DFT results

| crystal | functional | remark | activation barrier from the separately adsorbed reactants [eV] |
|---|---|---|---|
| surface reaction CH$_{2}$CHCHCH$_{2}$* + O* ⟶ CH$_{2}$CHCHCH* + OH* on the Ru(0001) slab | optB88-vdW//rev-vdW-DF2 | the same calculation in rev-vdW-DF2 missed its lab check | 1.49 |